(Ga, Sb) co-doped rutile TiO$_{2}$ with 1 Ga and 1 Sb on Ti sites in 16 formula units, lowest-energy arrangement found, fully relaxed cell, space group Fmm2, axes of the ideal rutile cell with a ≤ b
functional: r2SCAN+rVV10
remark: not checked against measurements; undoped rutile TiO2 comes out much too soft; includes local shifts around the defects
avg. Ti polar shift ∥ a: 0.000 Å
mean polar displacement Δ_Ti along b: 0.000 Å
average polar shift of Ti in the c direction: 0.008 Å

perovskite CaTiO$_{3}$ with 1 Mg and 1 W both substituting for Ti per 8 formula units, lowest-energy config. found, stress = 0, SG P1, pseudocubic a ≤ b ≤ c
functional: DFT (PBEsol)
remark: not checked against measurements; includes local shifts around the defects
avg. Ti polar shift ∥ a: 0.027 Å
mean polar displacement Δ_Ti along b: 0.002 Å
average polar shift of Ti in the c direction: 0.033 Å

TiO$_{2}$:In,H (rutile, 1 In_Ti + 1 H_i in 16 f.u.), lowest-energy configuration found, relaxed to zero stress, space group P1, parent rutile axes with a ≤ b
functional: DFT (PBEsol)
remark: not checked against measurements; the rutile cell can't hold a distortion that may lower it; undoped rutile TiO2 comes out much too soft; includes local shifts around the defects
avg. Ti polar shift ∥ a: 0.023 Å
mean polar displacement Δ_Ti along b: 0.016 Å
average polar shift of Ti in the c direction: 0.031 Å

perovskite SrTiO3 with 1 In for Ti and 1 Nb for Ti in 8 formula units, lowest arrangement found, stress-free, space group P1, pseudocubic axes a ≤ b ≤ c
functional: DFT (PBEsol)
remark: not checked against measurements; omits the quantum motion that keeps real SrTiO3 non-polar; includes local shifts around the defects
avg. Ti polar shift ∥ a: 0.050 Å
mean polar displacement Δ_Ti along b: 0.054 Å
average polar shift of Ti in the c direction: 0.104 Å

perovskite CaTiO3 with 2 Er for Ti and 1 O vacancy in 8 formula units, lowest arrangement found, stress-free, space group P1, pseudocubic axes a ≤ b ≤ c
functional: r2SCAN+rVV10
remark: not checked against measurements; includes local shifts around the defects
avg. Ti polar shift ∥ a: 0.025 Å
mean polar displacement Δ_Ti along b: 0.085 Å
average polar shift of Ti in the c direction: 0.089 Å

perovskite-phase BaTiO$_{3}$ with Na occupying 1 of the Ba sites and Nb occupying 1 of the Ti sites in 8 formula units, one quasi-random atomic arrangement, vanishing stress tensor, symmetry R3m, pseudo-cubic axes a, b, c from shortest to longest
functional: DFT (PBEsol)
remark: not checked against measurements; includes local shifts around the defects
avg. Ti polar shift ∥ a: 0.097 Å
mean polar displacement Δ_Ti along b: 0.097 Å
average polar shift of Ti in the c direction: 0.097 Å

rutile TiO2 with 3 B for Ti and 1 interstitial B in 16 formula units, lowest arrangement found, stress-free, space group P1, the ideal rutile cell's axes a ≤ b
functional: r2SCAN+rVV10
remark: not checked against measurements; the rutile cell can't hold a distortion that may lower it; undoped rutile TiO2 comes out much too soft; includes local shifts around the defects
avg. Ti polar shift ∥ a: 0.069 Å
mean polar displacement Δ_Ti along b: 0.032 Å
average polar shift of Ti in the c direction: 0.029 Å

rutile TiO2 with 4 interstitial H and 1 Ti vacancy in 16 formula units, lowest arrangement found, stress-free, space group P1, the ideal rutile cell's axes a ≤ b
functional: r2SCAN+rVV10
remark: not checked against measurements; the rutile cell can't hold a distortion that may lower it; undoped rutile TiO2 comes out much too soft; includes local shifts around the defects
avg. Ti polar shift ∥ a: 0.034 Å
mean polar displacement Δ_Ti along b: 0.015 Å
average polar shift of Ti in the c direction: 0.024 Å

perovskite BaTiO$_{3}$ with 2 In substituting for Ti and 1 O vacancy per 8 formula units, lowest-energy config. found, stress = 0, SG P1, pseudocubic a ≤ b ≤ c
functional: DFT (PBEsol)
remark: not checked against measurements; includes local shifts around the defects
avg. Ti polar shift ∥ a: 0.099 Å
mean polar displacement Δ_Ti along b: 0.098 Å
average polar shift of Ti in the c direction: 0.041 Å

perovskite-phase BaTiO$_{3}$ with Nd occupying 1 of the Ba sites and Al occupying 1 of the Ti sites in 8 formula units, one quasi-random atomic arrangement, vanishing stress tensor, symmetry R3m, pseudo-cubic axes a, b, c from shortest to longest
functional: DFT (PBEsol)
remark: not checked against measurements; includes local shifts around the defects
avg. Ti polar shift ∥ a: 0.063 Å
mean polar displacement Δ_Ti along b: 0.063 Å
average polar shift of Ti in the c direction: 0.063 Å

(110)-oriented SrTiO$_{3}$/SrHfO$_{3}$ perovskite superlattice, 1/3 periodicity in cation planes, mechanically free, P21 space group, pseudocubic axes chosen so that a ≤ b
functional: r2SCAN+rVV10
remark: not checked against measurements; omits the quantum motion that keeps real SrTiO3 non-polar
avg. Ti polar shift ∥ a: 0.000 Å
mean polar displacement Δ_Ti along b: 0.000 Å
average polar shift of Ti in the c direction: 0.160 Å

perovskite-phase SrTiO$_{3}$ with Na occupying 1 of the Sr sites and Ta occupying 1 of the Ti sites in 8 formula units, monoclinic Cm, one special quasirandom structure, stress-free, pseudocubic axes a ≤ b ≤ c
functional: r2SCAN+rVV10
remark: not checked against measurements; omits the quantum motion that keeps real SrTiO3 non-polar; includes local shifts around the defects
avg. Ti polar shift ∥ a: 0.056 Å
mean polar displacement Δ_Ti along b: 0.057 Å
average polar shift of Ti in the c direction: 0.057 Å